Simulation summary

We ran DD-PBE0 on HSE06 geometries on chlorine replacing oxygen paired with carbon replacing aluminum in α-Al2O3 (charge +1, spin 1/2, about C1 symmetry, nucleus: Cl with 3 Al at 2.13 to 2.27 Å and 1 C at 2.39 Å, part of the defect, 2.39 Å from the atom with the most spin) (remark: the isotropic part lacks core polarization) and found that its isotropic hyperfine parameter A_iso of chlorine-35 is 64.4 MHz and its b(³⁵Cl) (with A∥ = a + 2b) is 6.07 MHz.